First-principles data

formula & symmetry & theory & result \\
\hline
HfCO$_4$ & P$\bar{1}$, triclinic & r2SCAN+rVV10 & magnetic moment 0.00 μB per atom \\
Rh$_2$FeIn & Fm$\bar{3}$m, cubic & DFT-r2SCAN & largest atomic moment 3.49 μB; magnetisation 0.88 T; size of the spin polarisation at Fermi level 62 %; lead of parallel spins over the best other order 111 meV per magnetic atom \\
La2HfO4 & P3m1 & DFT-r2SCAN & formation energy -3.42 eV per atom \\
BaPbCr$_2$O$_5$ & P1, triclinic & r2SCAN+U & formation energy -2.25 eV per atom \\
MgAl$_2$SiC$_3$ & Pnma, orthorhombic & DFT-r2SCAN & bulk modulus 161 GPa \\
BeGe$_2$P$_2$ & F222, orthorhombic & r2SCAN+rVV10 & volume 18.4 Å³ per atom \\
marcasite-type CoSe$_2$ & - & r2SCAN+rVV10 & magnetic moment 0.33 μB per atom \\
Rb2(NH2)Cl & R-3m & r2SCAN+rVV10 & formation energy -0.80 eV per atom \\
Mn2AlO2F3 & Cm & r2SCAN+U & volume 11.8 Å³ per atom \\
La2V2Ge3 & P2/m & DFT-r2SCAN & largest atomic moment 1.81 μB; magnetisation 0.00 T; size of the spin polarisation at Fermi level 0.00 %; lead of parallel spins over the best other order -15 meV per magnetic atom \\
TmCuO$_3$ & Pnma, orthorhombic & r2SCAN+U & shear modulus 90 GPa; Young's modulus 235 GPa \\
PbSiH$_3$ & P$\bar{3}$m1, trigonal & r2SCAN+rVV10 & magnetic moment 0.00 μB per atom \\